Computed values

| Formula | Symmetry | Case | Method | Result |
|---|---|---|---|---|
| IrPdSi4Ti2 | Pm, No. 6 | -1.5% [010] uniaxial strain | DFT (r2SCAN) | longest Ir–neighbour distance in the first coordination sphere 2.666 Å; mean ε_trans 0.715 % |
| HfRu2IrO8 | Pmmm | +3% biaxial strain in the (100) plane | DFT (PBE) | longest Ir–neighbour distance in the first coordination sphere 2.035 Å; strain along the (100) plane normal -1.866 % |